First-principles data

[PBEsol] MgO: MgO with 1 C and 2 H added, and 1 Mg removed, in charge state +2, structure 50ba8c: E_rel (start = 0) = -1.12 eV
[PBEsol] HfO2: polar orthorhombic HfO2 with 3 Si and 1 H added, and 3 Hf removed, in charge state −1, structure b54c11: E_rel (start = 0) = -1.86 eV
[PBEsol] TiN: the TiN(001) surface with 1 N, 1 Si and 1 Ti added, structure e8bf46: E_rel (start = 0) = 0.49 eV
[DFT (r2SCAN)] SiC: 4H-SiC with 3 O added, structure 4e7095: E_rel (start = 0) = 0.26 eV
[DFT (r2SCAN)] GaN: the GaN(10−10) surface with 1 B and 2 O added, and 1 N removed, structure 28b836: E_rel (start = 0) = -5.89 eV
[DFT (r2SCAN)] InP: InP with 1 P, 1 Si, 1 Zn and 1 H added, and 2 In removed, structure b5159a: E_rel (start = 0) = -3.52 eV
[PBEsol] Si: the Si(001) surface with 1 B, 1 Ge and 1 Si added, structure c637f8: E_rel (start = 0) = 0.25 eV
[PBEsol] Al2O3: the α-Al2O3(0001) surface with 1 C, 1 F, 1 O and 1 H added, structure ba6c71: E_rel (start = 0) = -8.32 eV
[PBEsol] SiO2: α-quartz with 3 O added, in charge state −2, structure af7c7e: E_rel (start = 0) = -0.01 eV
[DFT (r2SCAN)] In2O3: In2O3 with 2 Ga, 1 O and 1 Si added, and 3 In removed, in charge state −1, structure c740c6: E_rel (start = 0) = -0.45 eV
[DFT (r2SCAN)] MoSe2: monolayer MoSe2 with 3 O and 1 H added, and 1 Se removed, structure 0e8b10: E_rel (start = 0) = -5.06 eV
[DFT (r2SCAN)] MoS2: monolayer MoS2 with 2 Ni and 1 Re added, and 1 Mo and 1 S removed, structure 61b495: E_rel (start = 0) = -0.04 eV
[PBEsol] ZrO2: monoclinic ZrO2 with 2 O, 1 Si and 1 H added, and 1 Zr removed, in charge state −1, structure e72acb: E_rel (start = 0) = -0.88 eV
[PBEsol] Ge: germanium with 2 N and 1 Si added, in charge state +2, structure 14f928: E_rel (start = 0) = -3.61 eV
[PBEsol] BN: monolayer hexagonal BN with 3 C added and 2 N removed, structure 8a2b4e: E_rel (start = 0) = -0.04 eV